Calculated properties

r2SCAN predicts that Ag1 Au1 S3 [#14] has a first-neighbor distance r(S–S) of 2.09 angstrom, a closest Au–S contact distance of 2.29 angstrom and a closest Ag–S contact distance of 2.50 angstrom.
r2SCAN predicts that Ba1 Ge1 Si1 [#198] has a closest Ge–Si contact distance of 2.50 angstrom and a closest Ba–Si contact distance of 3.40 angstrom.
r2SCAN+rVV10 gives C14H26Cl4Hg2N2O4P2S2 [#2] a closest H–Cl contact distance of 2.23 angstrom, a closest Hg–S contact distance of 2.47 angstrom and a closest Hg–Cl contact distance of 2.51 angstrom.
r2SCAN gives Co1 Pd1 [#65] a first-neighbor distance r(Co–Co) of 2.27 angstrom and a closest Co–Pd contact distance of 2.61 angstrom.
r2SCAN+rVV10 gives C13H7ClN2O2 [P-1] a closest C–H contact distance of 1.08 angstrom, a closest C–O contact distance of 1.21 angstrom, a closest C–N contact distance of 1.33 angstrom, a first-neighbor distance r(C–C) of 1.38 angstrom and a closest C–Cl contact distance of 1.73 angstrom.
r2SCAN gives Au1 Ge1 Tm1 [#186] a closest Au–Ge contact distance of 2.62 angstrom and a closest Tm–Au contact distance of 2.93 angstrom.
r2SCAN+rVV10 predicts that K2 Se2 Zn1 [#72] has a closest Zn–Se contact distance of 2.49 angstrom and a closest K–Se contact distance of 3.29 angstrom.
r2SCAN predicts that Ca2 Ge1 Si3 Zn4 [#115] has a closest Zn–Si contact distance of 2.37 angstrom, a closest Zn–Ge contact distance of 2.54 angstrom and a closest Ca–Si contact distance of 3.18 angstrom.